WC gives the (11-20) surface plane of K₂ClI in #166 (4.5-Å-thick slab) a theoretical smallest direct gap of 4.524 eV.
LAK predicts that SnBaPCl in #160 has a theoretical smallest direct gap of 1.467 eV.
r2SCAN+rVV10 predicts that scheelite-type MoPbO₄ has a theoretical smallest direct gap of 3.018 eV.
DFT-HSE06 gives a (11-20) thin film of CdSiP₂ (~8 Å thick, indexed on the ordered crystal's axes, outermost P replaced by Sb) a theoretical smallest direct gap of 1.128 eV.
DFT-PBE predicts that the (11-20) surface plane of SnSi₂Ge₃ in #156 (6.1 Å thick hydrogen-passivated film) has a theoretical smallest direct gap of 1.562 eV.
DFT-PBEsol gives the (11-20) surface of delafossite LaCuO2 in R-3m (9.6 Å film) a theoretical smallest direct gap of 1.920 eV.
DFT-HSE06 gives a sheet of LiCuBr2 in P-4m2 (4 layers) a theoretical smallest direct gap of 3.667 eV.
DFT-r2SCAN predicts that a two-dimensional (2D) nanosheet of Pt₂SSe₃ in #10 (2-layer-thick film) has a theoretical smallest direct gap of 1.020 eV.